| formula | symmetry | case | functional | remark | result | measured |
|---|---|---|---|---|---|---|
| Co2O3 | C2/m, #12 | - | r2SCAN+U | - | average volume per atom 10 Å3/atom | - |
| FeCoNi4 | Pmmm, #47 | - | r²SCAN | - | average volume per atom 11 Å3/atom | - |
| Sr2CuFeN2 | P42/mnm, #136 | - | r²SCAN | - | magnetic moment 0.0 μB/atom | - |
| MgMn3Ni3Rh | R-3m, #166 | - | r²SCAN | - | density 7.46 g/cm3; formation energy ΔE_cp relative to the most competing phases 28 meV/atom; cohesive energy of the solid 4.16 eV per atom; DOS(E_F) 0.19 per eV per atom | - |
| RbNaMn2P2 | P4/nmm, #129 | - | r2SCAN+rVV10 | - | average volume per atom 21 Å3/atom | - |
| TeS2 | P2, #3 | - | r2SCAN+rVV10 | - | magnetic moment 0.0 μB/atom | - |
| SrHf2CoP4 | P63mc | - | r²SCAN | - | density 6.76 g/cm3; formation energy ΔE_cp relative to the most competing phases 95 meV/atom; cohesive energy of the solid 5.20 eV per atom; DOS(E_F) 0.33 per eV per atom | - |
| BiGaO2 | P1 | - | r2SCAN+rVV10 | - | density 8.34 g/cm3; formation energy ΔE_cp relative to the most competing phases 72 meV/atom; cohesive energy of the solid 4.38 eV per atom; DOS(E_F) 0.07 per eV per atom | - |
| In2O3 | P-4m2, #115 | - | r2SCAN+U | - | magnetic moment 0.0 μB/atom | - |
| LiV8O12 | Cc, #9 | - | a study of an altermagnet's splitting in HSE06 (with r2SCAN+U's k-mesh correction) | from a coarse k-mesh | average altermagnetic spin splitting (HSE06) 0.050 eV | - |
| Ni2Cr2Se5 | C2/m, #12 | - | r2SCAN+rVV10 | - | formation energy ΔE_cp relative to the most competing phases 19 meV/atom; cohesive energy of the solid 4.03 eV per atom | - |
| Sr2CdO3 | P-3m1 | - | GW (G0W0@HSE06) | - | calculated E_g 4.5 eV | - |
| Tl2SnS2 | Fddd, #70 | (010) slab | GGA-PBEsol | - | surface energy σ 0.2 J/m2 | - |
| Nb2Ni3P4 | P-3m1, #164 | - | r2SCAN+rVV10 | - | density 6.31 g/cm3; formation energy ΔE_cp relative to the most competing phases 60 meV/atom; cohesive energy of the solid 5.46 eV per atom; DOS(E_F) 0.58 per eV per atom | - |
| Ca2La4Ni3N6 | Immm, #71 | - | r²SCAN | - | average volume per atom 17 Å3/atom | - |
| EuTiCr3As5 | P63mc, #186 | - | r²SCAN | the magnetic order is undecided | max. atomic moment 6.68 μB; saturation magnetisation μ_0M_s 0.59 T; magnitude of the spin polarization at the Fermi level 16 %; energy of the lowest non-ferromagnetic order relative to the ferromagnetic state -57 meV per magnetic atom | - |
| Mg2ScNbO6 | R3, #146 | - | HSE | - | calculated smallest direct gap 5.54 eV | - |
| Mn2FeS3 | P63/mcm | - | r²SCAN | - | formation energy per atom -0.8 eV per atom | - |
| LaMoN3 | C2/c, #15 | - | DD-RSH-CAM with spin-orbit coupling | - | calculated E_g^dir − E_g (DD-RSH-CAM) 0.05 eV | - |
| LiMgPO4 | Pnma | (010) surface | r²SCAN | - | surface energy σ 0.9 J/m2 | - |
| LiTa6O6 | P4/mmm | - | r²SCAN | - | formation energy per atom -2.0 eV per atom | - |
| Cd3P2 | R-3 | - | r²SCAN | - | magnetic moment 0.0 μB/atom | - |
| W2RhZn | P4/nmm, #129 | - | r²SCAN | - | density 15.03 g/cm3; formation energy ΔE_cp relative to the most competing phases 165 meV/atom; cohesive energy of the solid 5.79 eV per atom; DOS(E_F) 0.74 per eV per atom | - |
| SrY2NiO5 | P212121 | - | r2SCAN+U | - | calculated E_g 2.5 eV | - |
| Ti2VMoTe5 | C2/m, #12 | - | r2SCAN+rVV10 | - | max. atomic moment 2.39 μB; saturation magnetisation μ_0M_s 0.00 T; magnitude of the spin polarization at the Fermi level 0.00 % | - |
| CsK2As | Fm-3m, #225 | - | r2SCAN+rVV10 | - | shear modulus G 11 GPa; tensile modulus 27 GPa | - |
| CrN | P-6m2, #187 | - | r²SCAN | - | shear modulus G 193 GPa; tensile modulus 452 GPa | CrN (Fm-3m): Young's modulus 400 GPa (298 K) |
| SiO2 | I-42d, #122 | compare: structure | RPBE against the same structure relaxed again | - | RPBE energy relative to the lower-energy structure reported for its trial 262 meV/atom | - |
| Cu2Hg2O5 | I41/a, #88 | - | r2SCAN+rVV10 | - | calculated E_g 0.1 eV | - |
| NaBaTaReO6 | P42/mmc, #131 | - | HSE | - | formation energy per atom -2.4 eV per atom | - |
| VO2 | Pmn21 | - | r2SCAN+U | - | density 4.65 g/cm3; formation energy ΔE_cp relative to the most competing phases 5 meV/atom | VO2 (P21/c): density 4.654 g/cm³ |
| Fe2Al5Ge3 | P3m1, #156 | - | r²SCAN | the magnetic order is undecided | magnetic moment 0.1 μB/atom | - |